First-principles data

TaZrMo4 (space group F-43m, No. 216) by r2SCAN meta-GGA -> DOS within ~0.2 eV of E_F 0.572 states/eV per atom